polar orthorhombic (Pca21) Hf0.5Zr0.5O2 with Ca on 3.12% of the cation sites and compensating vacancies on 1.56% of the O sites, (111) film at -3% biaxial strain, one quasi-random Zr16Hf15CaO63 cell by r²SCAN+rVV10 -> Z*(Ca), mean 2.58 e, Z*(Hf), mean 5.22 e, Z*(Zr), mean 5.31 e, Z*(O), mean -2.63 e
O-site vacancy in amorphous quaternary In–Ga–Zn–O, In:Ga:Zn = 1:4:1, 174-atom sample no. 7 by HSE06 + transition-state theory with r²SCAN prefactors (remark: a learned potential made the glass; not checked against measurements) -> activation energy for defect diffusion (charge +2, 100–400 °C) 1.58 eV, log₁₀(D₀ / cm² s⁻¹) for charge state +2, 100–400 °C -2.7
Y,Nb-codoped polar orthorhombic ZrO2 (Pca2₁) with 6.25% Y and 6.25% Nb on the cation sites, stress-free, one quasi-random Zr28Y2Nb2O64 cell, single domain, axis 1 the long one and 3 along the polarization as counted from fluorite by r²SCAN (remark: not checked against measurements) -> stiffness tensor element c44 83 GPa, stiffness tensor element c55 79 GPa, stiffness tensor element c66 115 GPa
reactant complex of the gas-phase oxidative addition Ru(cymene) + NH3 → RuH(cymene)(NH2), triplet; cymene: p-cymene by ωB97X-D3(BJ) (ωB97X-V for some structures) -> relative entropy at 298 K and 1 bar (vs. separated reactants) -136.9 J/(mol K)
isolated neutral K–La diatomic system, lowest electronic state found, head-on collision, by centre-of-mass energy by scalar-relativistic r²SCAN (remark: not checked against measurements) -> distance of closest approach r_0 at E = 300 eV 0.866 Å, distance of closest approach r_0 at E = 1000 eV 0.604 Å, distance of closest approach r_0 at E = 3000 eV 0.4161 Å
I-atom loss on electron ionization of gaseous PI2 (products: PI⁺ + I + 2 e⁻) by ωB97M-V//ωB97X-D3(BJ) (remark: not checked against measurements) -> reaction threshold energy from thermochemistry at 0 K 10.54 eV
Si nitride Si-N scission by HF (SiF3-NHSi(OH)3 cluster, aqueous phase), 3 further explicit waters, etchant at 1 mol/L, associative path by LC-ωPBE-D3(BJ)/SMD//B3LYP-D4 (remark: this method missed its lab check) -> G_rel of the reactant complex (RC) at 25 °C, with the infinitely separated reactants set to zero 21.5 kJ/mol, ΔG‡(TS1) vs. separated reactants (Si–F formation + H transfer, 25 °C) 29.7 kJ/mol, Gibbs free energy of the first intermediate (adduct) relative to the separated reactants at 25 °C -5.0 kJ/mol, Gibbs free energy of the second transition state (H transfer) relative to the separated reactants at 25 °C 3.2 kJ/mol, Gibbs free energy of the second intermediate (adduct) relative to the separated reactants at 25 °C -23.7 kJ/mol, free energy of the Si–O bond-forming transition state TS3 relative to the isolated reactants at 25 °C -13.3 kJ/mol
amorphous In-Zn oxide (In:Zn = 1:1), Zn atom (bonded to 5 O; to 4 O without the defect; 2.87 Å from the defect) at interstitial H (charge +1; as a hydroxyl; nearest metals Zn at 2.4 Å, In at 2.5 Å, Zn at 2.6 Å, In at 2.7 Å and Zn at 2.7 Å) by r²SCAN (remark: not checked against measurements; a learned potential made the glass; includes a lasting rearrangement of the glass; without the cell's charged background, about 0.2 eV higher per unit of positive charge; with the core hole its sign may differ) -> Zn 1s binding energy shift in the initial-state approximation, relative to the Zn mean in the pristine film -0.14 eV, initial-state Zn 1s core-level shift (CLS) from the same atom's binding energy in the pristine structure 0.07 eV
an isolated pair of neutral Ar and Hf atoms, lowest electronic state found, the interaction energy over the bare nuclei's repulsion by scalar-relativistic r²SCAN (remark: not checked against measurements; lacks spin-orbit coupling, which matters here) -> screening function at r = 2.8 Å 4.08e-05, screening function at r = 3 Å 2.75e-05, screening function at r = 3.25 Å 1.81e-05, screening function at r = 3.5 Å 1.15e-05
a-In–Ga–Zn–O with cation ratio In:Ga:Zn = 10:1:1, In atom (bonded to 5 O; 3.61 Å from the defect) at interstitial H (charge +1; as a hydroxyl; nearest metals In at 2.6 Å, In at 2.7 Å, In at 2.7 Å, Ga at 2.9 Å and In at 3.0 Å) by LAK on r²SCAN geometries (remark: such values missed their lab check, which had only other elements; a learned potential made the glass) -> C_Q (e²qQ/h) of ¹¹⁵In 227 MHz
reaction 2 TaBr5(g) + 11 Al(CH3)3(g) → Ta2Al(s) + 10 Al(CH3)2Br(g) + 13 CH3(g) by rev-vdW-DF2 (remark: this method missed its lab check, putting depositions too far uphill) -> electronic energy of reaction 18.55 eV, ΔG_rxn (200 °C, each gas at 1 bar) 10.64 eV, ΔG_rxn (300 °C, each gas at 1 bar) 9.21 eV, ΔG_rxn (400 °C, each gas at 1 bar) 7.80 eV
gas-phase reaction SiCl3(NHEt) → SiCl3 + NHEt by CCSD(T)//PBE0-D3(BJ) (remark: not checked against measurements) -> bond strength as the dissociation enthalpy at T = 298 K 438.2 kJ/mol